Calculated properties

a Be/4H-SiC(0001) Schottky contact was studied in r2SCAN with HSE06 band edges (remark: this method failed its lab check), where its Ec − EF at the interface equals 0.92 eV and its EF − Ev at the interface equals 2.21 eV.
CuAl2 on BAs(001) was studied in r2SCAN with HSE06 band edges (remark: this method failed its lab check), where its Ec − EF at the interface equals 1.33 eV and its EF − Ev at the interface equals 0.43 eV.
Within r2SCAN+rVV10, Pm-3m RuAl(100) covered by I4₁/amd HfSiO₄(110) (remark: this method missed its lab check) is found to have a bulk static dielectric constant of the film material along the film normal of 11.4 and a high-frequency relative permittivity ε∞ of the film's bulk crystal along the interface normal of 3.66.
Within r2SCAN+rVV10, P-3m1 Ti2O(0001) on Pnma HfSi(001) is found to have a W_sep of 3.87 J/m2, a shortest distance across the interface of 2.56 Å and a V_CPD of 0.97 eV.
Mo(110)/Ti₂N(110) (anti-rutile structure) was studied in r2SCAN+rVV10, where its W_sep equals 3.84 J/m2, its work of adhesion Wad (at most 2γ_metal) equals 3.84 J/m2, its contact angle equals 82 deg and its interfacial distance equals 1.73 Å.
Within r2SCAN+rVV10, I4/mcm V5Si3(110) on P-4m2 InGaAs2(100) [zincblende (110)] (remark: this method failed a lab check: work of separation) is found to have a W_sep of 2.39 J/m2.
Within r2SCAN+rVV10, Au(111) on WSi-ended W5Si3(110) (W5Si3 structure) is found to have a W_sep of 3.24 J/m2, a work of adhesion Wad (at most 2γ_metal) of 2.45 J/m2, a contact angle of 0 deg and an interfacial distance of 1.97 Å.
Within r2SCAN with HSE06 band edges, Zr3W on amorphous HfO2 (remark: a learned potential made the glass; doubtful) is found to have an EF − Ev at the interface of 4.272 eV.
Within r2SCAN, Ru2P on Si(001) is found to have an interfacial energy of 0.35 J/m2.
a Re₃B/Si(100) Schottky contact was studied in r2SCAN, where its interfacial energy equals 1.19 J/m2.
P4/mmm MnPt(110) on Pnma InSbS3(001) was studied in r2SCAN+rVV10 with HSE06 band edges (remark: this method failed a lab check: a barrier's change between two metals on one substrate), where its Ec − EF at the interface equals 0.34 eV and its EF − Ev at the interface equals 1.81 eV.
the crystalline Nb₃Ir–Al₂O₃ interface, with 4.5 O/nm² at the interface was studied in r2SCAN (remark: a learned potential made the glass), where its vacuum work function of the separated metal slab equals 4.801 eV and its work of separation with slabs frozen at the interface geometry equals 2.759 J/m2.
Within r2SCAN+rVV10, Pca2₁ HfO₂(110) covered by Pnma YAlO₃(100) is found to have a W_sep of 2.41 J/m2, a shortest distance across the interface of 2.06 Å and a dipole potential step across the interface of 0.28 eV.
Within HSE06 + SOC, an AlSb/InSb₀.₃₇₅P₀.₆₂₅ heterostructure on a (110) InP₀.₃₇₅Sb₀.₆₂₅ substrate is found to have a CBM of InSb0.375P0.625 relative to AlSb of -1.262 eV, a VBM of AlSb relative to InSb0.375P0.625 of -0.020 eV, a calculated bandgap of AlSb of 1.396 eV and a calculated bandgap of InSb0.375P0.625 of 0.114 eV.
crystalline V3Pt on amorphous ZrO2 with 7 O/nm² between them was studied in r2SCAN (remark: a learned potential made the glass), where its vacuum work function of the separated metal slab equals 5.307 eV and its work of separation with slabs frozen at the interface geometry equals 2.900 J/m2.
Within r2SCAN+rVV10, Au(111)/ScPO₄(100) (zircon structure) (remark: this method failed a lab check: a work of adhesion's change between two substrates) is found to have a W_sep of 0.48 J/m2, a work of adhesion Wad (at most 2γ_metal) of 0.48 J/m2 and a contact angle of 128 deg.
B-for-Si substitution at the C49-TiSi₂(010)//Si(001) interface (incorporated dose: 1.69x10^14 at/cm2) was studied in HSE06 (remark: another sort of site lies lower; an idealized interface; the same calculation in r2SCAN failed its lab check), where its Schottky barrier height for electrons, φBn equals 0.95 eV and its p-type SBH equals 0.20 eV.
the largely disordered IrSc–ZrO₂ interface, with 4.5 O/nm² at the interface was studied in r2SCAN with HSE06 band edges (remark: a learned potential made the glass; doubtful), where its EF − Ev at the interface equals 4.079 eV.
Within r2SCAN, a La/AlN(10-10) Schottky contact is found to have an interfacial energy of 0.98 J/m2.
Within r2SCAN+rVV10, Pna2₁ BeSiN₂(010) covered by P6₃/mmc Ru(10-10) is found to have a shortest distance across the interface of 2.03 Å and a dipole potential step across the interface of 0.02 eV.
Within HSE06 + SOC, a GaAs/Sn₀.₀₃₁₂₅Ge₀.₉₆₈₇₅ heterostructure on a (110) Ge substrate (remark: this method failed a lab check: barrier for electrons) is found to have a CBM of Sn0.03125Ge0.96875 relative to GaAs of -0.076 eV.
a HfC/GaN(000-1) Schottky contact was studied in r2SCAN, where its interfacial energy equals 0.08 J/m2.
Within r2SCAN, an Y₅Sn₃/β-Ga₂O₃(-201) Schottky contact is found to have an interfacial energy of -4.26 J/m2.
Within r2SCAN+rVV10, monolayer HfS₃ stacked on monolayer MoSi₂N₄ is found to have an interlayer adhesion energy of 19.50 meV/Å², an interlayer distance of 3.292 Å and an interlayer dipole step of 0.062 eV.
Within r2SCAN+rVV10 with HSE06 band edges, the Pm-3m PrMg(100)/P4₂/nmc HfO₂(001) interface (remark: this method failed a lab check: a barrier's change between two metals on one substrate; 4f levels left out) is found to have an Ec − EF at the interface of 1.31 eV and an EF − Ev at the interface of 5.00 eV.
the Au host with Ni solute at T = 550 K was studied in r2SCAN, where its intergranular segregation free energy equals -0.138 eV, its E_seg at the most stable site equals 0.011 eV and its excess volume per solute atom equals -6.480 Å³.
P6₃/m LaBr₃(10-11) covered by Fm-3m PaAs(100) was studied in r2SCAN+rVV10, where its shortest distance across the interface equals 2.87 Å and its dipole potential step across the interface equals -0.71 eV.
the crystalline MoNbN₂–Al₂O₃ interface was studied in r2SCAN with HSE06 band edges (remark: a learned potential made the glass; doubtful), where its EF − Ev at the interface equals 4.822 eV.
F-43m SiGe(110) on F-43m BeTe(110) was studied in r2SCAN+rVV10, where its W_sep equals 1.74 J/m2, its minimum film–substrate interatomic distance equals 2.24 Å and its potential energy step across the interfacial dipole layer equals 0.57 eV.
Within r2SCAN+rVV10, AgMg(110)/In₂O₃(110) (bixbyite structure) is found to have an interfacial distance of 2.03 Å.
a ZrTe₃/Si(110) Schottky contact was studied in r2SCAN, where its interfacial energy equals 0.56 J/m2.
Within r2SCAN+rVV10, Fm-3m Ni(110) covered by P4/nmm LaOBr(001) (remark: an idealized interface; this method failed its lab check) is found to have a relaxed-ion inverse interface capacitance of -0.5 m²/F and an excess equivalent oxide thickness Δteq with ions relaxed in the field of -0.2 Å.